Simulation summary

compound, space group, theory, σ_abs/V for a small spherical nanoparticle in water at λ = 400–700 nm [μm²/μm³], σ_abs/V for a small spherical nanoparticle in water at λ = 700–1350 nm [μm²/μm³]
YPt2In7, I4/mmm, r²SCAN, 14, 4.4
Ni3Zn2Ge, Cmmm, r²SCAN, 25, 7.5
WPt14Cu, P4/mmm, r²SCAN, 10, 2.1
Au5Sb, Cmmm, r²SCAN, 18, 3.2
CaRh6P4, P-6m2, r²SCAN, 12, 5.3
La8Mg2Al, C2/m, r²SCAN, 16, 4.0
Mo6GaGe, Pm-3, r²SCAN, 8.5, 3.7
ZrAlSi, Cmcm, r²SCAN, 12, 5.6
Mg6Pd5Cu, Immm, r²SCAN, 31, 1.7
Ag2Zn4Al3, P3m1, r²SCAN, 4.5, 0.94
Pd3Se, Immm, r²SCAN, 15, 5.8
Pd5ZnIn4, P4/mmm, r²SCAN, 32, 2.2
Pd4SbTe, Cmc21, r²SCAN, 23, 5.0
V3GeC, Cmcm, r²SCAN, 15, 4.3
BaAg2Au, R3m, r²SCAN, 30, 5.9
Ti3Pt2In3, P-62m, r²SCAN, 15, 4.0
Sc3Pd2PtIn3, P-62m, r²SCAN, 17, 4.8
Sc3WRu4, R-3m, r²SCAN, 9.3, 3.3
K2Ag, P6/mmm, r²SCAN, 62, 15
Mg3Rh2PdSn3, P-62m, r²SCAN, 16, 5.6
Ca3AuZn8, R3m, r²SCAN, 14, 3.2
MgHf8, I4/mmm, r²SCAN, 17, 4.6
YScTe2, R-3m, r2SCAN+rVV10, 24, 17
PdPtSb4, P21/c, r²SCAN, 8.7, 2.5